Calculated properties

crystal	space group	method	result
RbSi2O3(AsO4)	P4_2/m	r2SCAN+rVV10	theoretical density 2.97 g/cm^3; energy relative to the most stable decomposition products 82 meV/atom; cohesive energy per atom 5.40 eV atom⁻¹
CaCu4Zn5In2	P4/mbm	r2SCAN	theoretical density 7.57 g/cm^3; energy relative to the most stable decomposition products 25 meV/atom; cohesive energy per atom 2.69 eV atom⁻¹; DOS at E_F 0.21 per eV per atom